B3 aluminium phosphide, neutral H interstitial (H$_{i}$), 54-atom simulation cell
functional: DFT-PBEsol
largest shift of a host atom: 0.665 Å

ruthenium iron chloride (RuFeCl$_{6}$) (P$\bar{3}$1m, No. 162), neutral H interstitial (H$_{i}$), 24-atom simulation cell
functional: rev-vdW-DF2
largest shift of a host atom: 0.335 Å

NiCO3 (R-3c), neutral H interstitial, 40-atom cell
functional: DFT-PBEsol
largest shift of a host atom: 0.207 Å

Sc2GaAlO6 (R3), neutral Al interstitial, 40-atom cell
functional: DFT-PBEsol
largest shift of a host atom: 0.836 Å

tetragonal palladium monoxide (P4$_{2}$/mmc, No. 131), neutral native Pd interstitial (Pd$_{i}$), 32-atom simulation cell
functional: DFT-PBE
largest shift of a host atom: 1.179 Å

barium titanium oxide (BaTiO$_{3}$) (Pm, No. 6), neutral H interstitial (H$_{i}$), 30-atom simulation cell
functional: DFT-PBEsol
remark: doubtful: the cells may differ in a second way, such as a distortion that only some of them made, so their differences needn't come from the stated change
largest shift of a host atom: 0.148 Å

chromium(III) oxide chloride (CrOCl) (Pmmn, No. 59), neutral native O interstitial (O$_{i}$), 24-atom simulation cell
functional: r2SCAN+rVV10
largest shift of a host atom: 0.956 Å

In2AlSb3 (P3m1), neutral Al interstitial, 36-atom cell
functional: DFT-PBE
largest shift of a host atom: 2.721 Å

monoclinic LaTaO4 (P21/c), neutral O vacancy (site 1 of 4), 24-atom cell
functional: DFT-r2SCAN
largest shift of a host atom: 0.145 Å

yttrium scandium indium nitride (YSc$_{3}$InN$_{5}$) (Cm, No. 8), neutral Li interstitial (Li$_{i}$), 30-atom simulation cell
functional: DFT-PBEsol
largest shift of a host atom: 0.312 Å

Ge1 O8 Si1 Zr2 (I$\bar{4}$, No. 82), neutral O vacancy (VO) (next to 1 Ge), 24-atom simulation cell
functional: DFT-PBE
largest shift of a host atom: 0.365 Å

Mn2 S1 Se1 (R$\bar{3}$m, No. 166), neutral native S interstitial (S$_{i}$), 28-atom simulation cell
functional: DFT-PBEsol
largest shift of a host atom: 0.988 Å